Simulation summary

| compound | symmetry | system | method | single-axis r.m.s. vibration amplitude of thorium at 298 K calculated with the PBEsol functional [Å] |
|---|---|---|---|---|
| LaTh3N4 | Cmmm, #65 | element: Th | PBEsol, harmonic | 0.059 |